Computed values

When N on O's site in amorphous InGaZnO4 (cooled at 270 K/ps) (at an O site originally bonded to Ga at 1.87 Å, Zn at 2.03 Å, Zn at 2.05 Å, In at 2.26 Å) is calculated with HISS (remark: a learned potential made the glass; not checked against measurements, and a related check on crystals missed; one site in one model), the energy of reaction of ½N2 with the oxygen vacancy of charge 0 to give a filled site of charge -1 (Fermi level at the bottom of the conduction band, negative if energetically favourable) is -0.93 eV and the energy of reaction of ½N2 with the oxygen vacancy of charge +2 to give a filled site of charge -1 (Fermi level at the bottom of the conduction band, negative if energetically favourable) is -1.19 eV.